Calculated properties

r2SCAN+rVV10 gives the reaction O-H* + SiHCl3 → O-SiCl3* + H2 on amorphous Al₂O₃ surface with an OH density of 7.2 nm⁻² (1.11 nm² supercell) (remark: this method missed its lab check on barriers; a higher saddle may lie on the way; one patch of a glass that a learned potential made; other bonds change too; the slab has a lower form) a transition-state energy (relative to the separated reactants) of -0.37 eV.
rev-vdW-DF2 gives MoO₂(C₂H₄)F adsorbed on the Mo(110) surface a shortest bond from adsorbate Mo to surface Mo of 2.49 Å, a shortest bond from adsorbate C to surface Mo of 2.23 Å, a shortest bond from adsorbate H to surface Mo of 2.04 Å, a shortest bond from adsorbate O to surface Mo of 2.10 Å, a C-H bond length within the adsorbate of 1.15 Å and a Mo-C bond length within the adsorbate of 2.33 Å.
LAK on r2SCAN geometries gives a Ga atom (bonded to 4 O; 3.61 Å from the defect) at interstitial H (charge -1; as a hydroxyl; nearest metals Ga at 2.5 Å, In at 2.7 Å, In at 2.9 Å, In at 2.9 Å and Zn at 3.0 Å) in non-crystalline InGaZnO₄ (remark: such values missed their lab check; a learned potential made the glass; it may ionize in a larger cell; metals trap two of the electrons, and in HSE06 such forms are almost never as stable as charge +1; includes a lasting rearrangement of the glass) a quadrupole coupling C_Q of ⁷¹Ga of 25.5 MHz.
DFT-r2SCAN predicts that an In atom (neighbours O at 2.06, 2.12, 2.14 and 2.38 Å; nearest metal Zn at 2.93 Å; 1.84 Å from the defect) with the most spin in its sphere at an O vacancy (charge +1; the missing O was bonded to 3 In; nearest metals In at 1.8 Å, In at 2.3 Å, In at 3.4 Å, In at 3.6 Å and In at 3.7 Å) in amorphous oxide of In and Zn in the atomic ratio 2:1 (remark: not checked against measurements; a learned potential made the glass; it may ionize in a larger cell; this method's Ga and In couplings were 30 to 70% too small in two measured radicals; the isotropic part lacks core polarization; this form is never the stable one in HSE06) has an isotropic ¹¹⁵In hyperfine coupling of 3512 MHz, a principal ¹¹⁵In hyperfine value (smallest in size) of 3437 MHz, a principal ¹¹⁵In hyperfine value (middle in size) of 3441 MHz and a principal ¹¹⁵In hyperfine value (largest in size) of 3657 MHz.
DFT-PBEsol gives an interstitial C atom at the commensurate interface between the Si-terminated (111) surfaces of NiSi₂ and 3C-SiC (one solute atom per 1.13 nm², with SiC strained 2.9% and 2.9% to fit a 9:13 surface-cell match at 13.9° rotation) (remark: not checked against measurements; an idealized interface, with no sites tried inside the SiC) a segregation energy from an interstitial site in bulk NiSi2 (negative if bound) (most stable site) of -1.62 eV.
HSE06 ΔSCF on r2SCAN+rVV10 geometries gives an O atom (in Cl3H2HfO3Ti; bonded to Ti and Hf) of the adsorbed product of the step Hf-O-H* + TiCl4 → Hf-O-TiCl3* + HCl (earlier: HfCl4 binds at O-H and loses Cl as HCl, then H2O replaces the grafted group's Cl with OH, releasing HCl (three times)) on silanol-terminated SiO₂ (α-cristobalite, (101) face) with 4.9 single ≡Si–OH sites per nm² (adsorbed at a surface density of 0.61 × 10¹⁴ per cm²) (remark: not checked against measurements; the product may have lower forms) a core-level O 1s binding-energy shift (relative to O bonded to 2 H in gaseous H2O) of -3.32 eV.
DFT-HSE06 predicts that Si on Zn's site next to a vacancy of Zn in wurtzite ZnO (P63mc) (in its lowest form at each charge) (remark: its two charges lie on unlike sites or axes; not checked against measurements) has a transition level above valence band (+2/+1) of 0.09 eV, a pressure coefficient of the transition level's height above the valence band (+2/+1) of -24 meV/GPa and a pressure coefficient of the transition level's depth below the conduction band (+2/+1) of 40 meV/GPa.
ωB97X-D3(BJ) predicts that gaseous V(vinyl)Cl3⁻ (triplet, anion of: trichloro(vinyl)vanadium) has a V-C distance (center to ligand) of 2.031 Å, a V-Cl distance (center to ligand) of 2.261 Å, a smallest C-V-Cl angle of 106 degrees, a largest C-V-Cl angle of 108 degrees, a smallest Cl-V-Cl angle of 111 degrees and a largest Cl-V-Cl angle of 112 degrees.